Simulation summary

formula & symmetry & case & theory & remark & result \\
\hline
wurtzite GaN & - & pair made of a Mn atom occupying a Ga lattice site and a Zn atom occupying a Ga lattice site, charge 0, spin 3/2, about Cs symmetry, nucleus: N with 1 Mn at 1.81 Å, 2 Ga at 1.97 Å and 1 Zn at 2.13 Å, 1.81 Å from the atom with the most spin & HSE06 & - & a$_{iso}$(¹⁴N) -4.43 MHz; dipolar hyperfine coupling T of ¹⁴N (A∥ = A$_{iso}$ + 2T) -2.29 MHz; ¹⁴N nuclear quadrupole coupling constant 1.46 MHz; nuclear quadrupole coupling asymmetry η 0.10; local spin population from Voronoi analysis -0.124 electrons; site-projected net spin of s character (PAW sphere) -0.007 electrons \\
m-phase HfO$_{2}$(001) on an amorphous SiO$_{2}$ layer & - & Hf atom (bonded to 5 O at 1.93 to 2.28 Å; 2.0 Å from the defect's centre; 1.2 Å into the monoclinic HfO2 from the interface) at an O vacancy (charge 0; 2.5 Å into the monoclinic HfO2 from the interface) in a stack & HSE06 ΔSCF & atoms' shifts narrowly missed their lab check; one small model of the interface; the frozen core made Hf's shifts 21% too large in test molecules & Hf 4f core-level shift (CLS) referenced to the same atom in the defect-free cell -0.68 eV \\
amorphous In-Ga oxide (In:Ga = 1:1) & - & O atom (bonded to 1 In and 2 Ga at 1.87 to 2.18 Å), defect-free, quenched sample 7 & LAK on r²SCAN geometries & such values missed their lab check; a learned potential made the glass; the sign means little, as η is near 1 & ¹⁷O quadrupolar coupling constant C_Q -4.27 MHz \\
SiC & F$\bar{4}$3m & P substituting for Si at the Si core of a 90° Shockley partial, Burgers vector 1/6⟨112⟩, line along ⟨110⟩, glide plane (111), core structure: glide set, with the double-period reconstruction, one defect per 12.3 Å of line & dielectric-dependent r²SCAN hybrid on r²SCAN geometries & the same calculation in r2SCAN missed its lab check in Si & E$_{b}$ to the dislocation (q = +1, E$_{b}$ > 0 attractive) 0.73 eV \\
gaseous GeF2Cl & - & name: chlorodifluorogermyl radical & binary-encounter-Bethe (BEB) theory on G0W0 levels//ωB97X-D3(BJ) & not checked against measurements & total electron-impact ionization cross section at 12 eV 0.0558 Å²; total electron-impact ionization cross section at 15 eV 0.534 Å²; total electron-impact ionization cross section at 20 eV 2.17 Å²; total electron-impact ionization cross section at 30 eV 4.85 Å²; total electron-impact ionization cross section at 50 eV 7.33 Å²; total electron-impact ionization cross section at 70 eV 8.10 Å² \\
CH$_{3}$CH$_{2}$OH* → CH$_{3}$CHOH* + H* on Ru(0001) with 1.3 2,4-dimethylpentadienyl ligands per nm² preadsorbed & - & 1.59 nm² cell, dmpd: 2,4-dimethylpentadienyl & RPBE//rev-vdW-DF2 & - & activation barrier for the back reaction starting from separately adsorbed products 0.71 eV \\
Mg_4 cluster on the clean GaAs(110) surface & - & most stable structure located, not reacted with the substrate & r²SCAN+rVV10 & this method missed its lab check; a larger cell may hold a lower, longer shape; the flat form isn't level & average adatom–adatom binding energy per atom of the cluster, isolated-adatom reference (positive = attractive) -0.02 eV; E/atom above the bulk metal 0.21 eV; E$_{b}$/n relative to isolated gas-phase atoms (positive = bound) 1.61 eV; binding energy relative to separate adsorbed clusters of 2 and 2 atoms (positive if bound) 0.57 eV \\
adsorbed N(CH$_{3}$)$_{3}$ on θ-CuAl$_{2}$(101) with mixed Al/Cu termination & - & - & rev-vdW-DF2 & - & minimum bond length from adsorbed-species nitrogen to surface aluminum 2.15 angstrom; C-N bond length of the adsorbed species 1.48 angstrom \\
bare Ge(100), with buckled dimers (p(2×2)) & - & band of the symmetric C-H stretch of CH2 bonded to C and N (the higher in wavenumber of 2 such; 2 modes per cell) at the reacting site after the step Hf(NEtMe)4 → Hf(NEtMe)3* + NEtMe*, 1.3 nm² cell & rev-vdW-DF2 & not checked against measurements; the product may have lower forms & I$_{IR}$ per cell (E ⊥ surface) 16 km/mol \\
O-deficient, Ho-doped monoclinic HfO$_{2}$ (P21/c), 18.8% of cation sites holding Ho and 4.69% of O sites empty for charge neutrality & - & zero external stress, random alloy modelled by one Hf$_{26}$Ho$_{6}$O$_{61}$ SQS & r²SCAN+rVV10 & - & monoclinic angle β 98.6 °; V/N$_{cation}$ 35.27 Å3 \\
WF$_{6}$ adsorbate on fluorinated hexagonal La$_{2}$O$_{3}$(0001), σ(F) = 15.0 nm⁻² & - & 0.83 intact molecules per nm² & r²SCAN+rVV10 & one of several forms of this termination; the surface is metastable, as it has a lower form & Bader net charge on the adsorbed molecule or its fragments -0.13 e; change in vacuum level on adsorption 0.33 eV \\
V2N & P-31m & Sb on N's site, the lowest of the inequivalent sites, rich limits set by the pure elements or spontaneous vacancies, ignoring other compounds & r2SCAN & not checked against measurements & dissolution energy of Sb from bulk Sb (V-rich) 5.74 eV; dissolution energy of Sb from bulk Sb (N-rich) 9.03 eV \\
clean (100) surface of Si$_{0.5}$Ge$_{0.5}$ with a p(2×2) arrangement of buckled dimers & - & one impact of a neutral 35 eV Ar atom, incident along the normal, aimed at a point 0.1 Å from the highest Si atom, on a line that passes 0.10 Å from Si 0.9 Å below the top and 1.97 Å from Ge 3.1 Å below the top, slab at 0 K, at the moment of the greatest force on the projectile & r²SCAN+rVV10 on r²SCAN geometries & not checked against measurements; one trajectory, not a mean & potential energy with respect to the substrate at rest and the projectile at infinite separation 16.68 eV \\
InGaZnO4 (R3m) with Re on 11.1% of the In sites (1.4×10²¹ cm⁻³) & - & crystal with Ga and Zn in separate layers, periodic array of neutral dopants, at the undoped r2SCAN lattice, no spin-orbit coupling & r2SCAN & the same calculation in HSE06 missed its lab check & optical band gap widening of the undoped host with the same number of electrons in the rigid-band model 1.350 eV; rigid-band conductivity effective mass of the pure host at the same free-electron density 0.467 m0; unscreened Drude plasma frequency of the pure host with equivalent rigid-band electron doping 2.01 eV \\
β-Si$_{3}$N$_{4}$(10$\bar{1}$0) (4.5 NH$_{2}$/nm², 4.5 NH/nm²) after uptake of 4.5 HF/nm² & - & removal of one surface atom as NH3(g), lateral cell area of 1.32 nm² & HSE06//r²SCAN+rVV10 & not checked against measurements; an upper bound & E$_{removal}$ (easiest site found, any ligands from the surface) 0.32 eV \\
reaction Mo(N(CH3)2)4(g) + 12 HCOOH(g) → Mo(s) + 7 CO2(g) + 10 CO(g) + 12 H2(g) + 3 CH4(g) + 4 NH3(g) & - & - & CCSD(T) with measured sublimation enthalpies & - & reaction enthalpy at 298 K 1.38 eV \\
In-Ga-O in the amorphous phase (In:Ga at. ratio 2:1) & - & In atom (neighbours O at 2.12, 2.18, 2.19, 2.24 and 2.37 Å; H at 1.79 Å; nearest metal In at 3.20 Å; 1.79 Å from the defect) at an O vacancy holding one H (charge -1; as H on metal; the missing O was bonded to 2 In and 1 Ga; nearest metals Ga at 1.6 Å, In at 1.9 Å, In at 2.4 Å, In at 3.1 Å and Ga at 3.1 Å) & HSE06 on r²SCAN geometries & such values missed their lab check, which had only other elements; a learned potential made the glass; metals trap two of the electrons, and in HSE06 such forms are almost never as stable as charge +1 & quadrupole coupling constant C_Q of ¹¹⁵In -248 MHz; asymmetry parameter of the nuclear quadrupole interaction 0.45 \\
o-Hf$_{0.5}$Zr$_{0.5}$O$_{2}$ (Pca2_1) anion-doped with Se on 1.56% of the anion sublattice & - & cell relaxed to zero stress, single Hf$_{16}$Zr$_{16}$O$_{63}$Se SQS, all units switched together through Pbcm, oxygen penetrating the cation planes & HSE06 on r²SCAN+rVV10 geometries & not checked against measurements & switching barrier E$_{b}$ 157.1 meV per formula unit \\
In-Ga-Zn oxide (amorphous, 2:1:1 metal atomic ratio) & - & In atom (neighbours O at 2.13, 2.16, 2.17 and 2.28 Å; H at 1.75 Å; nearest metal Ga at 3.16 Å; 1.75 Å from the defect) at two interstitial H from a split H2 (charge 0; as one H on metal and a hydroxyl; the metals nearest to either H are In at 1.7 Å, Zn at 2.5 Å, Ga at 2.6 Å, In at 2.6 Å and Ga at 3.0 Å) & LAK ΔSCF on r²SCAN geometries & not checked against measurements; a learned potential made the glass; the structure isn't a minimum in HSE06 & In 3d chemical shift in binding energy, referenced to the average of all In sites in the defect-free film -0.16 eV \\
monoclinic ZrO$_{2}$ & P2$_{1}$/c & pair made of a Ge atom occupying a Zr lattice site and a Ta atom occupying a Zr lattice site, in the q = +1 charge state & r2SCAN & such values missed their lab check & initial-state O 1s BE shift vs. pristine bulk (one atom at 3.0 Å from the defect center, lower-valued of 2 distinct environments there) 0.37 eV; initial-state O 1s core-level binding energy shift relative to the pristine crystal for an atom 3.0 Å from the defect center (higher value of 2 inequivalent site types at that distance) 0.47 eV; initial-state O 1s core-level binding energy shift relative to the pristine crystal for an atom 3.1 Å from the defect center 0.36 eV; initial-state O 1s core-level binding energy shift relative to the pristine crystal for an atom 3.2 Å from the defect center 0.28 eV; initial-state O 1s BE shift vs. pristine bulk (one atom at 3.8 Å from the defect center, lower-valued of 2 distinct environments there) 0.11 eV; initial-state O 1s core-level binding energy shift relative to the pristine crystal for an atom 3.8 Å from the defect center (higher value of 2 inequivalent site types at that distance) 0.41 eV \\
Si-I & - & interstitial Cl, charge 0, spin 1/2, about C2 symmetry, nucleus: Si with 4 Si at 2.33 to 2.36 Å, 5.51 Å from the atom with the most spin, mean of 4 alike & HSE06 & the cell is far too small for this state; sensitive to the k-mesh; the isotropic part lacks core polarization & ²⁹Si Fermi contact term -14.2 MHz; axial component b of the ²⁹Si hyperfine tensor (A∥ = a + 2b) -0.45 MHz \\
Ga-Zn-O in the amorphous phase (Ga:Zn at. ratio 5:1) & - & O atom (neighbours Ga at 1.81 Å (which has 5 O), Ga at 1.83 Å (5 O), Zn at 1.99 Å (4 O); 3.27 Å from the defect) at an O vacancy holding one H (charge -1; as H on metal; the missing O was bonded to 2 Ga and 2 Zn; nearest metals Zn at 1.6 Å, Ga at 1.8 Å, Ga at 2.1 Å, Zn at 2.2 Å and Ga at 3.2 Å) & r²SCAN ΔSCF & not checked against measurements; a learned potential made the glass; metals trap two of the electrons; without the cell's charged background, about 0.2 eV higher per unit of positive charge & O 1s chemical shift in binding energy, referenced to the average of all O sites in the defect-free film -0.75 eV \\
tetragonal (P42/nmc) Hf$_{0.5}$Zr$_{0.5}$O$_{2}$:Y,F with Y at a cation-site fraction of 3.12% and F at an anion-site fraction of 1.56% & - & zero external stress, random alloy modelled by one Zr$_{16}$Hf$_{15}$YO$_{63}$F SQS & r2SCAN & the same calculation in r2SCAN+rVV10 missed its lab check & ΔE relative to the polar Pca2_1 phase 54.9 meV per formula unit \\
HfZrO$_{4}$ & Pc & Y atom occupying a Hf lattice site, polar orthorhombic phase, Hf and Zr in alternate (001) planes, charge +1, spin 1, about C1 symmetry, nucleus: O with 2 Zr at 2.11 to 2.16 Å, 1 O at 2.29 Å and 1 Y at 2.35 Å, 4.38 Å from the atom with the most spin & HSE06 & a lower, rearranged state exists; the defect's images may have set the spin's place & l = 1 component of the spin population in the atom's PAW sphere 0.461 electrons \\
the reaction SiH2Cl2* → SiHCl2* + H* on Ni-terminated δ-Ni2Si(100) (axes b < a < c) precovered with 2.9 PF3 per nm² & - & 1.05 nm² cell & harmonic transition-state theory on r²SCAN+rVV10//rev-vdW-DF2 & the same calculation in rev-vdW-DF2 missed its lab check on clean surfaces' barriers; the layer rearranges into a higher form than its reference, and a lower one may exist; it may split as it lands & log10 k$_{fwd}$ (s⁻¹) at 200 °C 12.8; log10 k$_{fwd}$ (s⁻¹) at 300 °C 12.9; log10 k$_{fwd}$ (s⁻¹) at 400 °C 12.9 \\
NiSi2 & Fm-3m & Sb migration by the interstitial mechanism & r2SCAN & - & Bader charge on Sb in the most stable configuration 0.31 e; magnetic moment of Sb in the lowest-energy state 0 μB; relaxation volume Ω$_{rel}$ of the lowest-energy state 32.6 Å3; minimum Sb-Ni distance in the ground state 2.49 angstrom; minimum Sb-Si distance in the ground state 2.80 angstrom \\
zinc-blende InP & F$\bar{4}$3m & pair made of a Se atom occupying a P lattice site and an In vacancy, charge -1, spin 1/2, about Cs symmetry, nucleus: In with 4 P at 2.53 to 2.60 Å, 6.39 Å from the atom with the most spin, mean of 2 alike & HSE06 & - & local spin population from Voronoi analysis 0.006 electrons; site-projected net spin of s character (PAW sphere) 0.001 electrons; l = 1 component of the spin population in the atom's PAW sphere 0.005 electrons; atomic d spin population ρ$_{d}$ (PAW sphere) 0.001 electrons \\
fluorinated bixbyite In$_{2}$O$_{3}$(111) with a bridging fluorine density of 3.4 × 10¹⁴ cm⁻² & - & surface In atom (bonded to 5 O, and to O of the adsorbate; 1.5 Å below the adsorbate-free surface's top heavy atom; one of 2 alike) beside reacted HCOOH (split into CHO2 (on In) and H (on O)), surface coverage 0.56 nm⁻² & r²SCAN on r²SCAN+rVV10 geometries & other products may be lower & net Bader charge of the indium atom in the ground state 1.96 e; Bader charge on core-ionised In, counting the hole's positive charge 2.39 e; range (max − min) of In 3d5/2 shifts over like atoms in the initial-state approximation 0.30 eV \\
reaction of Ti(NH$_{2}$)F$_{3}$ with NH$_{3}$ to form Ti(NH$_{2}$)$_{2}$F$_{2}$ and HF in the gas phase & - & - & ωB97M-V//ωB97X-D3(BJ) & this method missed its lab check on transition metals' reaction enthalpies & molar reaction enthalpy Δ$_{r}$H at T = 298 K 98.2 kJ/mol; reaction free energy ΔG at 100 °C and 1 bar 100.8 kJ/mol; reaction free energy ΔG at 200 °C and 1 bar 100.9 kJ/mol; reaction free energy ΔG at 300 °C and 1 bar 100.7 kJ/mol; reaction free energy ΔG at 400 °C and 1 bar 100.3 kJ/mol \\
OH-covered monoclinic HfO$_{2}$($\bar{1}$11) (2.3 terminal OH nm⁻², 2.3 bridging OH nm⁻²) & - & band of the C-H stretch of CH3 bonded to C (the lower in wavenumber of 2 such; one mode per cell) at the reacting site after the step O-H* + AlEt3 → O-AlEt2* + C2H6, lateral cell size 1.3 nm² & rev-vdW-DF2 & such values missed their lab check in r2SCAN+rVV10; the product may have lower forms & ν̃_harm 2859 cm⁻¹ \\
theta-Al$_{2}$O$_{3}$ & - & pair made of a N atom occupying an O lattice site and a N atom occupying an O lattice site, charge +1, spin 1/2, on the O site with 3 Al at a mean 1.79 Å and the O site with 3 Al at a mean 1.79 Å, about C2h symmetry, nucleus: O with 3 Al at 1.73 to 1.91 Å, 3.22 Å from the atom with the most spin, mean of 4 alike & r²SCAN on HSE06 geometries & this charge is never the stable one; in a test radical the isotropic part was over 25% off the all-electron value & isotropic hyperfine interaction with the oxygen-17 nucleus -0.36 MHz; ¹⁷O anisotropic hfi parameter (A∥ − a)/2 -0.71 MHz \\
TiN(111)/Hf$_{0.5}$Zr$_{0.5}$O$_{2}$ (orthorhombic)/TiN(111) + 5.6 O/nm² & - & O atom (bonded to 2 Hf at 2.01 to 2.63 Å, 1 Zr at 2.13 Å and 1 La at 2.26 Å; bonded to the added La; 4.0 Å into the orthorhombic Hf0.5Zr0.5O2 from the electrode's outer plane that the polarization points away from) at La on Zr's site (2.9 Å into the orthorhombic Hf0.5Zr0.5O2 from the electrode's outer plane that the polarization points away from) in a stack & r²SCAN ΔSCF & atoms' shifts narrowly missed their lab check; one small model of the interface; the oxide has a head-to-head domain wall; the shift's zero is unsure by a few tenths of an eV & chemical shift of the O 1s line relative to its mean in defect-free orthorhombic Hf$_{0.5}$Zr$_{0.5}$O$_{2}$ 3 to 5.5 Å from the metal -0.67 eV \\